Computed values

Calculations on Sn2CdBeP4 in I-4 with r2SCAN+rVV10 yield a compression modulus of 74 GPa.
With r2SCAN+rVV10, we obtain for ordered HgTe0.25Se0.75 in P-43m a ρ_calc of 7.97 g/cm³, a signed distance to the hull of all other phases (positive above) of 27 meV/atom, a cohesive energy of the solid of 1.90 eV per atom and a D(EF) of 0.01 per eV per atom.
Calculations on ordered Ta1.5Nb1.5Sn(10-10) surface in R32 with r²SCAN yield a vacuum work function of 3.96 eV.
With HSE06, we obtain for ordered Ga0.5Al0.5Te in P-6m2 a magnetization M of 0.00 μ_B/atom.
Calculations on Cu2OsHf3 in P-3m1 with r2SCAN, with independent particles yield an extinction coefficient k of the film at 365 nm of 2.11 and a refractive index n of the film at 365 nm of 2.61.
With r²SCAN, we obtain for SnAg3Mg in Cmcm a formation enthalpy of -0.06 eV per atom.
Calculations on TbLiCs2Cl6 in Fm-3m with HSE06 (remark: 4f levels left out) yield a theoretical band gap of 6.39 eV.
Calculations on Nb2Sr4O9 in P-3c1 with DD-r2SCANH with spin-orbit coupling yield a minimum direct energy gap less the fundamental gap with the dielectric-dependent hybrid DD-r²SCANH of 0.05 eV.